First-principles data

According to BEEF-vdW on rev-vdW-DF2 geometries, an ordered monolayer of the carboxylic acid C11H5F17O2 (R-COOH → RCOO* + ½ H2, R = 1H,1H,2H,2H-perfluorodecyl) on (111) face of bare rhodium (molecular coverage 3.22 nm⁻², 2 per periodic cell) (remark: this kind of calculation missed its lab check; such changes were mostly too negative) has a change in work function on coating of 0.66 eV.
At the rev-vdW-DF2 level, an ordered monolayer of the thiol C11H24S (R-SH → RS* + ½ H2, R = undecyl) on bare Ta(110) (4.35 molecules per nm², 1 per cell) (remark: this kind of calculation missed its lab check; such changes were mostly too negative) shows a change in work function on coating of -2.36 eV.
According to BEEF-vdW on rev-vdW-DF2 geometries, an ordered monolayer of the carboxylic acid C7H5F9O2 (R-COOH → RCOO* + H*, R = 1H,1H,2H,2H-perfluorohexyl, H* on a surface anion) on bare anatase TiO2(101) (3.45 molecules per nm², 2 per cell) (remark: this kind of calculation missed its lab check; such changes were mostly too negative) has a change in work function on coating (the step in the vacuum level, with no band bending) of 0.72 eV.